DFT results

| crystal | space group | system | theory | remark | result |
|---|---|---|---|---|---|
| TaWS2Se2 | C2/m | - | MS2 | - | DOS near EF (about ±0.2 eV) 0.489 states/eV per atom |
| WMo3N4 | C2/m | +0.75% biaxial strain in the (001) plane | PBE | - | unit cell dimension a 12.54 angstrom; lattice constant b 2.879 angstrom; c lattice constant 4.935 angstrom; theoretical density 10.74 g/cc; average nearest-neighbour interatomic distance 2.178 angstrom; smallest first-neighbour distance of molybdenum 2.179 angstrom |
| ordered Si₀.₅Ge₀.₅ | R3m | - | PBEsol | doubtful: it includes the strain energy of another functional's geometry | formation energy 0.02 eV per atom |
| bcc Ta | - | - | LDA | - | DOS near EF (about ±0.2 eV) 1.275 states/eV per atom; average vF 6.356 10⁵ m/s |